Calculated properties

## CaGa3Al in I4mm, Zn substituting for Al, 1 in 9
DFT-PBEsol results
remark: doubtful
average DOS within approximately ±0.4 eV of the Fermi level: 0.257 states/eV per atom

## Hf6CoGa2 in P-62m
WC results
average DOS within approximately ±0.4 eV of the Fermi level: 1.011 states/eV per atom

## CaGaPt in P-6m2, neutral Ca monovacancy (V_Ca), calculated in a cell of 36 atoms
r2SCAN-L results
average DOS within approximately ±0.4 eV of the Fermi level: 0.540 states/eV per atom

## MoNbS8W2 in Pmm2
MS-B86bl results
average DOS within approximately ±0.4 eV of the Fermi level: 0.276 states/eV per atom

## Ni3PtSi5 in P3m1
mBEEF results
average DOS within approximately ±0.4 eV of the Fermi level: 0.283 states/eV per atom

## HfPd9Bi2 in P4/mmm
HSE12s results
average DOS within approximately ±0.4 eV of the Fermi level: 0.382 states/eV per atom

## Ni6SiS2 in I4mm, Al substituting for Si, 1 in 4
DFT-PBEsol results
average DOS within approximately ±0.4 eV of the Fermi level: 0.617 states/eV per atom

## HfGe2 in C2/c, Ta substituting for Hf, 1 in 10
optPBE-vdW results
average DOS within approximately ±0.4 eV of the Fermi level: 0.334 states/eV per atom

## Ge6Pd3Pt5Si2 in Pm, neutral Pt monovacancy (V_Pt) (next to 4 Ge, 2 Pd, 2 Pt and 2 Si), calculated in a cell of 32 atoms
DFT-PBEsol results
average DOS within approximately ±0.4 eV of the Fermi level: 0.280 states/eV per atom

## Br5ClCs2Ta in I4mm, substitutional I impurity at the Cl site (I_Cl), 1-in-4 replacement
DFT-PBEsol results
average DOS within approximately ±0.4 eV of the Fermi level: 0.751 states/eV per atom

## GeMoO4 in I4_1md
DFT-r2SCAN results
average DOS within approximately ±0.4 eV of the Fermi level: 0.150 states/eV per atom
degree of spin polarisation around E_F: 95.84 %

## Hf3NbCN2 in Imm2, neutral Hf vacancy (site 2 of 3), 35-atom cell
DFT-HSE06 results
average DOS within approximately ±0.4 eV of the Fermi level: 0.340 states/eV per atom

## AgCu6Pt in P4/mmm
MS0 results
average DOS within approximately ±0.4 eV of the Fermi level: 0.292 states/eV per atom

## BaGa2MgZn2 in P-3m1, neutral Ga monovacancy (V_Ga), calculated in a cell of 24 atoms
DFT-r2SCAN results
average DOS within approximately ±0.4 eV of the Fermi level: 0.416 states/eV per atom

## BiMnPd5 in P4/mmm, neutral Pd-on-Mn antisite defect (Pd_Mn), calculated in a cell of 28 atoms
DFT-PBEsol results
average DOS within approximately ±0.4 eV of the Fermi level: 0.611 states/eV per atom
degree of spin polarisation around E_F: 10.04 %
total spin moment per cell: 13.46 μ_B
highest spin moment of any atom: 4.001 μ_B

## C2HfZr3 in P-3m1, substitutional N impurity at the C site (N_C) (next to 6 Zr), 1-in-12 replacement
DFT-r2SCAN results
remark: doubtful: the average over energy may be far from the value at the Fermi level itself, and can even change the other way
average DOS within approximately ±0.4 eV of the Fermi level: 0.712 states/eV per atom

## 1T-PdSe2 in P-3m1, neutral Pd monovacancy (V_Pd), calculated in a cell of 27 atoms
rVV10 results
average DOS within approximately ±0.4 eV of the Fermi level: 0.508 states/eV per atom

## AgMgY2 in Fm-3m
DFT-r2SCAN results
average DOS within approximately ±0.4 eV of the Fermi level: 0.888 states/eV per atom

## EuFe4Sb12 in Im-3, neutral O at an interstitial site (O_i), calculated in a cell of 34 atoms
DFT-PBEsol results
remark: not the ground state
average DOS within approximately ±0.4 eV of the Fermi level: 0.846 states/eV per atom
degree of spin polarisation around E_F: 53.97 %
total spin moment per cell: 10.23 μ_B
highest spin moment of any atom: 6.794 μ_B

## Sn5Ge7 in P2, neutral Sn vacancy (site 4 of 4), 24-atom cell
TPSS results
average DOS within approximately ±0.4 eV of the Fermi level: 0.266 states/eV per atom

## Al8Co4Ir3Rh in P4/mmm
DFT-r2SCAN results
remark: doubtful
average DOS within approximately ±0.4 eV of the Fermi level: 0.237 states/eV per atom
degree of spin polarisation around E_F: 27.43 %
highest spin moment of any atom: 0.842 μ_B
ΔE_mix vs. P4/mmm RhCoAl2 and P4/mmm IrCoAl2: -5.671 meV atom⁻¹

## Ag4Al3 in R3, neutral Al monovacancy (V_Al), calculated in a cell of 28 atoms
DFT-HSE06 results
average DOS within approximately ±0.4 eV of the Fermi level: 0.237 states/eV per atom

## MnSe in R-3m, substitutional S impurity at the Se site (S_Se) (site 1 of 2), 1-in-12 replacement
DFT-PBEsol results
remark: not the ground state
average DOS within approximately ±0.4 eV of the Fermi level: 0.758 states/eV per atom
degree of spin polarisation around E_F: -14.23 %
total spin moment per cell: 48.01 μ_B
highest spin moment of any atom: 3.803 μ_B

## HfSn4Ti6 in R-3m, neutral Ti-on-Hf antisite defect (Ti_Hf), calculated in a cell of 44 atoms
DFT-PBEsol results
average DOS within approximately ±0.4 eV of the Fermi level: 1.024 states/eV per atom